Calculated properties

Nb2CuSn intermetallic (P4/mmm, no. 123) by r2SCAN → electrons per atom (filled shells, Nb 4d) 4.4, band centre from the Fermi level (filled shells, Nb 4d) -2.22 eV, electrons per atom (filled shells, Cu 3d) 9.7, band centre from the Fermi level (filled shells, Cu 3d) -3.31 eV, electrons per atom (filled shells, Sn 5s) 1.2, band centre from the Fermi level (filled shells, Sn 5s) -8.64 eV
Y4Te3S (Cmmm) by r2SCAN+rVV10 → electrons per atom (filled shells, Y 4d) 2.2, electrons per atom (filled shells, Te 5s) 1.6, band centre from the Fermi level (filled shells, Te 5s) -12.70 eV, electrons per atom (filled shells, Te 5p) 4.5, band centre from the Fermi level (filled shells, Te 5p) -4.33 eV, electrons per atom (filled shells, S 3p) 4.5
FeV3(PO4)6 (R3) by r2SCAN+U → electrons per atom (filled shells, Fe 3d) 5.5, band centre from the valence band top (filled shells, Fe 3d) -5.51 eV, electrons per atom (filled shells, V 3d) 2.8, band centre from the valence band top (filled shells, V 3d) -4.42 eV, electrons per atom (filled shells, P 3p) 1.0, band centre from the valence band top (filled shells, P 3p) -5.26 eV
ordered Sr3Sb0.5AsP0.5 (P21/c, no. 14) by r2SCAN+rVV10 → electrons per atom (filled shells, As 4p) 4.9, band centre from the valence band top (filled shells, As 4p) -0.72 eV, electrons per atom (filled shells, P 3p) 5.0, band centre from the valence band top (filled shells, P 3p) -1.03 eV
NdYbSe3 (neodymium ytterbium selenide) (Cmcm, no. 63) by r2SCAN+rVV10 → electrons per atom (filled shells, Nd 5d) 1.8, electrons per atom (filled shells, Yb 5d) 1.9, electrons per atom (filled shells, Yb 4f) 13.4, band centre from the Fermi level (filled shells, Yb 4f) -1.41 eV, electrons per atom (filled shells, Se 4p) 4.6, band centre from the Fermi level (filled shells, Se 4p) -1.99 eV
UCr6P4 (Pmmn) by r2SCAN → electrons per atom (filled shells, U 6d) 2.9, electrons per atom (filled shells, U 5f) 3.0, band centre from the Fermi level (filled shells, U 5f) -0.79 eV, electrons per atom (filled shells, Cr 3d) 5.1, band centre from the Fermi level (filled shells, Cr 3d) -2.36 eV, electrons per atom (filled shells, P 3p) 3.7
Sr2Zn4AlSn3 (P-4m2) by r2SCAN → electrons per atom (filled shells, Zn 3d) 10, band centre from the Fermi level (filled shells, Zn 3d) -7.78 eV, electrons per atom (filled shells, Al 3p) 2.8, band centre from the Fermi level (filled shells, Al 3p) -2.91 eV, electrons per atom (filled shells, Sn 5s) 1.6, band centre from the Fermi level (filled shells, Sn 5s) -7.76 eV
C12H19Cl3O2 (P21) by r2SCAN+rVV10 → electrons per atom (filled shells, C 2p) 2.9, band centre from the valence band top (filled shells, C 2p) -3.34 eV, electrons per atom (filled shells, H 1s) 0.8, band centre from the valence band top (filled shells, H 1s) -3.73 eV, electrons per atom (filled shells, O 2p) 4.4, band centre from the valence band top (filled shells, O 2p) -3.13 eV
VRh4Pt intermetallic (Cmmm, no. 65) by r2SCAN → electrons per atom (filled shells, V 3d) 3.7, band centre from the Fermi level (filled shells, V 3d) -2.50 eV, electrons per atom (filled shells, Rh 4d) 8.2, band centre from the Fermi level (filled shells, Rh 4d) -2.99 eV, electrons per atom (filled shells, Pt 5d) 8.8, band centre from the Fermi level (filled shells, Pt 5d) -4.45 eV
Cl2 F1 O1 Tl5 (Cmc21, no. 36) by r2SCAN+rVV10 → electrons per atom (filled shells, Cl 3p) 5.4, band centre from the valence band top (filled shells, Cl 3p) -2.70 eV, electrons per atom (filled shells, F 2p) 5.6, band centre from the valence band top (filled shells, F 2p) -4.31 eV
Fr2ThSe3 (francium thorium selenide) (C2/m, no. 12) by r2SCAN+rVV10 → electrons per atom (filled shells, Th 6d) 2.2, electrons per atom (filled shells, Th 5f) 0.6, band centre from the valence band top (filled shells, Th 5f) -0.73 eV, electrons per atom (filled shells, Se 4p) 4.8, band centre from the valence band top (filled shells, Se 4p) -1.14 eV
As2 Pt1 S3 Sc6 (C2/m, no. 12) by r2SCAN → electrons per atom (filled shells, Sc 3d) 1.9, band centre from the Fermi level (filled shells, Sc 3d) -3.13 eV, electrons per atom (filled shells, Pt 5d) 9.0, band centre from the Fermi level (filled shells, Pt 5d) -3.72 eV, electrons per atom (filled shells, As 4s) 1.6, band centre from the Fermi level (filled shells, As 4s) -11.46 eV
C4H8Br2CdO4Pb2 (P-1) by r2SCAN+rVV10 → electrons per atom (filled shells, H 1s) 0.7, band centre from the valence band top (filled shells, H 1s) -4.98 eV, electrons per atom (filled shells, C 2p) 2.7, band centre from the valence band top (filled shells, C 2p) -5.20 eV, electrons per atom (filled shells, O 2p) 4.8, band centre from the valence band top (filled shells, O 2p) -3.14 eV
Y3NbO7 (yttrium niobium oxide) (P-1, no. 2) by r2SCAN → electrons per atom (filled shells, Y 4d) 1.1, band centre from the valence band top (filled shells, Y 4d) -2.30 eV, electrons per atom (filled shells, Nb 4d) 2.5, band centre from the valence band top (filled shells, Nb 4d) -3.74 eV, electrons per atom (filled shells, O 2p) 4.9, band centre from the valence band top (filled shells, O 2p) -1.87 eV
CsAcMnS4 (P21/m) by r2SCAN+rVV10 → electrons per atom (filled shells, Cs 5p) 6.0, band centre from the valence band top (filled shells, Cs 5p) -7.99 eV, electrons per atom (filled shells, Mn 3d) 5.4, band centre from the valence band top (filled shells, Mn 3d) -3.10 eV, electrons per atom (filled shells, Ac 6d) 1.8, electrons per atom (filled shells, Ac 5f) 0.4
LaBe13 (Fm-3c) by r2SCAN → electrons per atom (filled shells, La 5d) 2.2, band centre from the Fermi level (filled shells, La 5d) -2.50 eV, electrons per atom (filled shells, La 4f) 0.1, band centre from the Fermi level (filled shells, La 4f) -2.04 eV